{"formula": "Th5Pb4 intermetallic", "sg": "P6_3/mcm, #193", "xc": "r2SCAN", "ωp [eV]": 2.71, "rms band velocity at the Fermi level [×10⁵ m/s]": 3.82, "bulk resistivity × electron mean free path [×10⁻¹⁶ Ω m²]": 27.5, "smallest intraband plasma frequency [eV]": 1.97, "largest intraband plasma frequency [eV]": 3.77, "product of resistivity and electron mean free path along the most favourable axis [×10⁻¹⁶ Ω m²]": 15.3}